Computed values

Q: What does DFT-r2SCAN give for interstitial H next to interstitial O in cubic Y2O3 (Ia-3) (charge +1, C1 symmetry, local vibrational mode: the highest of 4, mainly a stretch of O-H) (remark: the structure may be metastable in r2SCAN)?
A: The KE(defect H)/KE(mode) is 0.94, the normalized kinetic energy distribution (KED) weight in the mode for a neighboring O atom 0.99 Å away from the defect's H is 0.06 and the angle between ⟨111⟩ and the displacement of the defect H atom is 10 deg.